Computed values

With DFT (r2SCAN), we obtain for an O atom (bonded to 2 In, 1 Ga and 1 Zn; 3.08 Å from the defect) at an O vacancy (charge +2; the missing O was bonded to 2 In and 2 Zn; nearest metals Zn at 2.2 Å, In at 2.4 Å, In at 2.4 Å, Ga at 3.0 Å and Zn at 3.5 Å) in amorphous InGaZnO4 (remark: such values missed their lab check; a learned potential made the glass; includes a lasting rearrangement of the glass) a ¹⁷O NMR quadrupolar coupling parameter C_Q of 2.99 MHz and a ηQ of 0.73.
Calculations on the dissociation of an isolated AlCl3(OH2) molecule into AlCl2(OH2) and Cl⁻ upon capture of a free electron with ωB97M-V//ωB97X-D3(BJ) (remark: not checked against measurements) yield a reaction threshold energy from thermochemistry at 0 K of 1.75 eV.